DFT results

ordered Zr0.25Ti0.75CoSi (I4mm)
functional: SCAN
mean density of states in a window of roughly ±0.4 eV centred on EF: 0.623 states/eV per atom

ordered Ga0.2Al0.8As0.4P0.6 (I-4m2)
functional: DFT-HSE06
computed Eg: 2.07 eV